Computed values

The removal of one surface atom as GaO(g) on GaAs(110) surface carrying 4.4 adsorbed oxygen atoms per nm², with no adsorbates beforehand (1.35 nm² cell) was studied in RPBE//r2SCAN+rVV10 (remark: not checked against measurements; a rebuilt layer, which a real surface needn't reach; an upper bound), where its removal energy (at the easiest site found, with any ligands taken from the surface) equals 5.11 eV. An ordered alloy with Zn on 1 of 8 Al sites in AlN (P63mc) (wurtzite structure, neutral Al7ZnN8 cell of symmetry P3m1) was studied in DFT-r2SCAN (remark: good to about 1 Å³), where its volume change per Zn atom (from the pure host) equals 3.5 Å³. Within HSE06 on r2SCAN+rVV10 geometries, polar o-Hf0.5Zr0.5O2 co-doped on the cation sublattice with Y (6.25%) and W (3.12%) (stress-free, one quasi-random Zr15Hf14Y2WO64 cell, uniform polarization reversal through the tetragonal structure) is found to have a theoretical band gap (at the transition state) of 4.30 eV. Within PBEsol ΔSCF on r2SCAN+rVV10 geometries, an O atom (in N2O; bonded to N, and to Si of the surface) of reacted N2O (turned into CH3N2O (with CH3 from the slab, on Si)) on Si(111) with a full monolayer of CH3 in on-top sites (coverage 0.87 per nm²) (remark: other products may be lower) is found to have a core-level O 1s binding energy (from the vacuum level of the adsorbate-free surface, calibrated to one measured line) of 536.15 eV. A Ga atom (neighbours O at 1.84, 1.88, 1.93, 1.94 and 2.17 Å; nearest metal Zn at 2.90 Å; 2.62 Å from the defect) at interstitial H (charge +1; as a hydroxyl; nearest metals Zn at 2.5 Å, Ga at 2.5 Å, Ga at 2.6 Å, Zn at 2.6 Å and Ga at 2.7 Å) in non-crystalline In–Ga–Zn oxide with [In]:[Ga]:[Zn] = 1:4:1 was studied in HSE06 on r2SCAN geometries (remark: such values missed their lab check; a learned potential made the glass; the sign means little, as η is near 1), where its quadrupole coupling C_Q of ⁷¹Ga equals 14.9 MHz and its field-gradient asymmetry η equals 0.97. A C atom (bonded to 3 H and C; one of 4 alike) of intact adsorbed Zr(NEtMe)4 on (-111)-oriented monoclinic ZrO2 after surface hydroxylation (4.5 × 10¹⁴ OH/cm² in bridging sites) (coverage 0.75 per nm²) was studied in r2SCAN ΔSCF on r2SCAN+rVV10 geometries (remark: not checked against measurements; a bond of the surface opens), where its core-level C 1s binding-energy shift (relative to C bonded to 3 H and C in gaseous Zr(NEtMe)4) equals -0.72 eV, its initial-state part of the C 1s shift (relative to C bonded to 3 H and C in gaseous Zr(NEtMe)4) equals 0.31 eV and its final-state (screening) part of the C 1s shift (relative to C bonded to 3 H and C in gaseous Zr(NEtMe)4) equals -1.03 eV. Within RPBE//r2SCAN+rVV10, the ligand transfer F* + AlCl(CH3)2 → Cl* + AlF(CH3)2, which hands Cl to a top Hf atom (originally bonded to 6 F) on (-111) facet of HfF4 (1.78 nm² cell) (remark: not checked against measurements) is found to have an energy of the most strongly bound state found (relative to the separated reactants) of -0.69 eV and a reaction energy (from the most strongly bound state found to the separated products) of 0.79 eV. Within optB88-vdW//rev-vdW-DF2, the dissociation of adsorbed SiClCH3 into adsorbed SiCH3 and Cl on Mo/Si-terminated tetragonal MoSi2(110) (remark: not checked against measurements) is found to have a reaction energy (each species adsorbed separately) of -0.32 eV. Within r2SCAN with HSE06 band edges, a Cr interstitial defect in zinc blende GaP (in the growth that favours it most, with chemical potentials relative to the elements of -0.19 eV for Cr) (remark: a lower state may be missing; not checked against measurements) is found to have a formation energy with Fermi level at valence band top (charge +2) of 1.02 eV, a formation energy with Fermi level at valence band top (charge +1) of 1.15 eV, a formation energy with Fermi level at valence band top (charge 0) of 3.15 eV, a formation energy with Fermi level at valence band top (charge -1) of 5.40 eV and a formation energy with Fermi level in mid gap of 2.28 eV. The reaction O-Zr(C5H5)(NMe2)2* + O3 → O-Zr(C5H5)(NMe2)(NMeCH2-OOOH)* (oxidant's insertion; following O-H* + ZrCp(NMe2)3 → O-Zr(C5H5)(NMe2)2* + HNMe2; the grafted Zr is bonded to one O of the surface) on α-cristobalite SiO2(101) with 4.9 single Si-OH groups per nm² (1.63 nm² cell) was studied in HSE06-D3(BJ)//r2SCAN+rVV10 (remark: not checked against measurements; a higher saddle may lie on the way; a lower path may exist; one determinant describes ozone poorly), where its transition-state energy (relative to the separated reactants) equals -0.22 eV and its reverse barrier equals 2.47 eV. the gas-phase dissociative ionization e⁻ + Ti(MeCp)H3 → Ti(MeCp)H2 + H⁺ + 2 e⁻ was studied in PBE0-D3(BJ)//ωB97X-D3(BJ) (remark: not checked against measurements), where its thermochemical threshold energy at 0 K equals 15.92 eV. Within rev-vdW-DF2 on r2SCAN+rVV10 geometries, one NH3 molecule in GeSe2 in non-crystalline form (at one cell's lowest site, centred 2.62 Å from the nearest atom of the undisturbed glass, closest contact N to Ge 2.25 Å) (remark: not checked against measurements; a learned potential made the glass) is found to have a solution energy (from the free gas, negative if bound) of -0.46 eV.